First-principles data

## a free-standing (100) film of 6 cation layers cut from antipolar orthorhombic (Pbca) HfO2, indexed on a 10.0 × 5.2 × 5.0 Å cell, at +3% biaxial strain, bare
HSE06 on r2SCAN+rVV10 geometries results
remark: not checked against measurements
E_bulk(parent crystal, same strain) − E_bulk(monoclinic P21/c, unstrained): 139.4 meV per cation

## dimer-reconstructed Si(100)-(2×1) surface with each dimer atom capped by one F, etch step (*Si)2GeF2 → the surface without it + GeF2(g) (GeF2 leaving; once the site has reacted with 1 F2; Ge in place of the reacting Si atom), 1.18 nm² slab cell
r2SCAN+rVV10 results
zero-point-energy contribution to the activation barrier: -0.06 eV
ZPE correction to the reaction energy with products fully separated: -0.09 eV

## beta-Si3N4 (space group P63/m), Ge on Si's site next to interstitial O, charge -1, spin 1/2, about C1 symmetry, nucleus: Ge with 4 N at 1.82 to 1.83 Å, part of the defect, 2.71 Å from the atom with the most spin
PBEsol on HSE06 geometries results
remark: this charge is never the stable one
nuclear quadrupole coupling constant C_Q of ⁷³Ge: 10.3 MHz
Voronoi spin population of the atom: -0.002 electrons

## cobalt monosilicide (CoSi) (space group P2₁3, No. 198), silicon antisite on the cobalt site paired with cobalt interstitial, energetically most favorable configuration among those sampled
PBEsol + dilute-defect thermodynamics with r2SCAN vibrations results
remark: not checked against measurements; the vibrations' electronic state is unsure
log₁₀ of the thermal-equilibrium defect concentration per lattice site at 400 °C at exact stoichiometry: -43.7
base-10 logarithm of the equilibrium number of defects per lattice site at 400 °C in off-stoichiometric material with 0.2 at.% excess cobalt: -47.3
base-10 logarithm of the equilibrium number of defects per lattice site at 400 °C in off-stoichiometric material with 0.2 at.% excess silicon: -36.5

## threefold-coordinated Si with back bonds to one Ge, one O and one Si near the interface of HfO₂/SiO₂ on Si-strained Si₀.₇₅Ge₀.₂₅(001), 0.6 Å into the Si0.75Ge0.25 from interface 1, the upper (001) face of Si0.75Ge0.25 against SiO2, total charge -1, reaction: Si-H + H in a bond of the channel → bare Si + H2
r2SCAN meta-GGA results
remark: one path at one site in one model; the bonds that change differ from those named; an end point may not be fully relaxed; the path dips below its end; the same calculation in HSE06 missed its lab check
energy of the final state relative to the neutral dangling bond alone, H2 in the gas and an electron at the conduction edge of Si0.75Ge0.25: 0.02 eV

## gas-phase EI fragmentation CrOCl₄ + e⁻ → [CrCl₄]⁺ + O + 2e⁻
ωB97M-V//ωB97X-D3(BJ) results
remark: not checked against measurements; spin-contaminated
minimum energy thermochemically required for the reaction at 0 K: 12.43 eV

## Al₂O₃/Al₀.₂₅Ga₀.₇₅N(0001), O atom (bonded to 3 Al at 1.76 to 1.86 Å; 2.9 Å from the defect's centre; 1.3 Å into the amorphous Al2O3 from the interface at the N face (000-1) of Al0.25Ga0.75N) at an O vacancy (charge 0; 3.9 Å into the amorphous Al2O3 from the interface at the N face (000-1) of Al0.25Ga0.75N) in a stack
r2SCAN ΔSCF on HSE06 geometries results
remark: atoms' shifts narrowly missed their lab check; one small model of the interface; the glass has partly ordered
O 1s XPS peak shift toward higher binding energy from the average position inside the amorphous Al₂O₃ before the defect is introduced: 0.24 eV

## amorphous SiO₂ with a free OH density of 1.4 nm⁻², etch step (*O)3SiF + HF(g) → (*O)2SiF2 + *OH (HF breaking the Si-O back bond, with a neighbouring group of the surface as the proton's relay), Si center, neighbors before reaction F (1.58 Å), O (1.62 Å), O (1.64 Å) and O (1.66 Å), scission of the 1.62 Å bond, 1.45 nm² cell
transition-state theory on RPBE//r2SCAN+rVV10 results
remark: r2SCAN+rVV10 missed its lab check on barriers; one patch of a glass that a learned potential made; one site of one small amorphous model; the surface is metastable, as it has a lower form
log₁₀[r(1 Torr, 25 °C)/s⁻¹] for reaction from the gas phase (r per free site): -25.1
log₁₀[r(1 Torr, 250 °C)/s⁻¹] for reaction from the gas phase (r per free site): -13.3
log₁₀[r(1 Torr, 600 °C)/s⁻¹] for reaction from the gas phase (r per free site): -6.9

## (2,4-dimethylpentadienyl)(ethylcyclopentadienyl)ruthenium adsorbed on TiN(111), with a full layer of O in the places of the next N, non-dissociative adsorption, θ = 1.08 nm⁻²
r2SCAN+rVV10 results
remark: not checked against measurements; an idealized termination; a bond of the surface opens
ΔE_ads (negative means binding): -1.49 eV

## InGaZnO₄ in a low-density amorphous state at 5.24 g/cm³, O atom (bonded to 2 Ga; to 2 Ga and 1 Zn without the defect; 2.39 Å from the defect) at interstitial H (charge +1; as a hydroxyl; nearest metals Zn at 2.5 Å, In at 2.7 Å, Ga at 3.2 Å, Ga at 3.4 Å and Zn at 3.5 Å)
LAK on r2SCAN geometries results
remark: such values missed their lab check; a learned potential made the glass
¹⁷O quadrupole coupling C_Q (eQV_zz/h): -4.70 MHz

## sinoite (disilicon dinitride oxide), vacancy–oxygen complex (v_Si–O_N), charge -2, spin 1/2, about C1 symmetry, nucleus: O with 2 Si at 1.62 Å, part of the defect, 3.04 Å from the atom with the most spin
r2SCAN on HSE06 geometries results
remark: in a test radical the isotropic part was over 25% off the all-electron value
¹⁷O isotropic hyperfine coupling constant: 2.08 MHz
A_dip(¹⁷O) (A∥ = A_iso + 2A_dip): -0.20 MHz

## gaseous SbBr3, name: antimony tribromide
ωB97M-V//ωB97X-D3(BJ) results
cation relaxation energy (E_relaxed − E_neutral geometry): -0.29 eV
energy change of the anion on relaxation from the neutral geometry: -1.52 eV

## AlN:Gd (33.3 cat%), layered hexagonal structure with the layers fixed flat, epitaxial constraint: wurtzite-phase (0001), biaxial strain -1%, single quasirandom configuration, Al₃₂Gd₁₆N₄₈
r2SCAN meta-GGA results
remark: the same calculation in HSE06 missed its lab check; 4f levels left out
theoretical energy band gap (counting any defect levels): 2.18 eV

## strontium-doped ZrO₂ in the polar Pca2_1 phase, Sr on 3.12% of cation sites with compensating V_O on 1.56% of O sites, (111) thin film under 0% epitaxial strain, equal biaxial, one Zr₃₁SrO₆₃ SQS supercell, single-domain, Cartesian 1 along the longest lattice vector of the polar cell, 3 along +P with fluorite as the zero of polarization
r2SCAN+rVV10 results
remark: not checked against measurements
d33,eff of a clamped film along the film normal: -2.86 pm/V

## surface-bound RuI on aluminum-terminated RuAl(100)
RPBE//rev-vdW-DF2 results
remark: the same calculation in rev-vdW-DF2 missed its lab check
reaction energy of formation from solid ruthenium, gaseous HI and gaseous H₂: -0.96 eV

## gas-phase reaction Ir(Me-amd)(cod) + NH3 → Ir(NH2)(cod) + HMe-amd, Me-amd: N,N'-dimethylacetamidinato, cod: 1,5-cyclooctadiene
PBE0-D3(BJ) results
remark: not checked against measurements; a species has a lower, rearranged form
enthalpy of reaction at 298 K: 150.6 kJ/mol
entropy of reaction at 298 K and 1 bar: 42 J/(mol K)